Computed values

At the r²SCAN level, FeRhAl2 (P4/mmm) shows a V_zz at the Fe nucleus of 2.20 ×10²¹ V/m², an iron electric field gradient (EFG) asymmetry parameter of 0.00, a V_zz at the Rh nucleus of -4.00 ×10²¹ V/m², a rhodium electric field gradient (EFG) asymmetry parameter of 0.00, a V_zz at the Al nucleus of -0.35 ×10²¹ V/m² and an aluminum electric field gradient (EFG) asymmetry parameter of 0.75. At the r2SCAN+rVV10 level, Ho4Sb3 (No. 220) shows a V_zz at the Sb nucleus of 8.10 ×10²¹ V/m², an antimony electric field gradient (EFG) asymmetry parameter of 0.00, a magnitude of the Sb quadrupole coupling constant of 106 MHz and a highest pure quadrupole resonance frequency of antimony of 31.9 MHz. At the r²SCAN level, Pt9Zr2Y (No. 123) shows a V_zz at the Y nucleus of 1.03 ×10²¹ V/m², an yttrium electric field gradient (EFG) asymmetry parameter of 0.00, a V_zz at the Zr nucleus of -0.57 ×10²¹ V/m², a zirconium electric field gradient (EFG) asymmetry parameter of 0.00, a magnitude of the Zr quadrupole coupling constant of 2.44 MHz and a highest pure quadrupole resonance frequency of zirconium of 0.732 MHz. At the r2SCAN+rVV10 level, TaOBr2Cl (No. 12) shows a V_zz at the Ta nucleus of -67.7 ×10²¹ V/m², a tantalum electric field gradient (EFG) asymmetry parameter of 0.19, a magnitude of the Ta quadrupole coupling constant of 5192 MHz, a highest pure quadrupole resonance frequency of tantalum of 1109 MHz, a V_zz at the O nucleus of -0.50 ×10²¹ V/m² and an oxygen electric field gradient (EFG) asymmetry parameter of 0.35. According to r²SCAN, Ga3LaGe (No. 63) has a V_zz at the La nucleus of 5.42 ×10²¹ V/m², a lanthanum electric field gradient (EFG) asymmetry parameter of 0.77, a magnitude of the La quadrupole coupling constant of 27.0 MHz, a highest pure quadrupole resonance frequency of lanthanum of 5.42 MHz, a V_zz at the Ge nucleus of -8.16 ×10²¹ V/m² and a germanium electric field gradient (EFG) asymmetry parameter of 0.96. At the r2SCAN+rVV10 level, Rb2Te3 (Pnma) shows a V_zz at the Rb nucleus of 2.51 ×10²¹ V/m², a rubidium electric field gradient (EFG) asymmetry parameter of 0.78, a magnitude of the Rb quadrupole coupling constant of 8.10 MHz and a highest pure quadrupole resonance frequency of rubidium of 4.44 MHz. According to r²SCAN, RhSc3N (No. 63) has a V_zz at the Rh nucleus of 3.93 ×10²¹ V/m², a rhodium electric field gradient (EFG) asymmetry parameter of 0.50, a V_zz at the N nucleus of 0.72 ×10²¹ V/m², a nitrogen electric field gradient (EFG) asymmetry parameter of 1, a magnitude of the N quadrupole coupling constant of 0.354 MHz and a highest pure quadrupole resonance frequency of nitrogen of 0.354 MHz. According to r²SCAN, In3TaZr4 (No. 139) has a V_zz at the Zr nucleus of -5.83 ×10²¹ V/m², a zirconium electric field gradient (EFG) asymmetry parameter of 0.26, a magnitude of the Zr quadrupole coupling constant of 24.8 MHz, a highest pure quadrupole resonance frequency of zirconium of 7.34 MHz, a V_zz at the Ta nucleus of 11.2 ×10²¹ V/m² and a tantalum electric field gradient (EFG) asymmetry parameter of 0.00. According to r²SCAN, AmBa2SbO6 (No. 148) has a V_zz at the Ba nucleus of 2.72 ×10²¹ V/m², a barium electric field gradient (EFG) asymmetry parameter of 0.00, a magnitude of the Ba quadrupole coupling constant of 15.5 MHz, a highest pure quadrupole resonance frequency of barium of 7.77 MHz, a V_zz at the Sb nucleus of -0.14 ×10²¹ V/m² and an antimony electric field gradient (EFG) asymmetry parameter of 0.00. At the r²SCAN level, Au5Al4 (Immm) shows a V_zz at the Al nucleus of -1.52 ×10²¹ V/m², an aluminum electric field gradient (EFG) asymmetry parameter of 0.15, a magnitude of the Al quadrupole coupling constant of 5.40 MHz and a highest pure quadrupole resonance frequency of aluminum of 1.61 MHz. At the r2SCAN+rVV10 level, PuU2Rb2Te6 (No. 12) shows a V_zz at the Rb nucleus of -2.76 ×10²¹ V/m², a rubidium electric field gradient (EFG) asymmetry parameter of 0.13, a magnitude of the Rb quadrupole coupling constant of 8.92 MHz and a highest pure quadrupole resonance frequency of rubidium of 4.47 MHz. According to r2SCAN+rVV10, HgBaCs2Sb2 (No. 26) has a V_zz at the Ba nucleus of 11.0 ×10²¹ V/m², a barium electric field gradient (EFG) asymmetry parameter of 0.07, a magnitude of the Ba quadrupole coupling constant of 62.5 MHz and a highest pure quadrupole resonance frequency of barium of 31.3 MHz.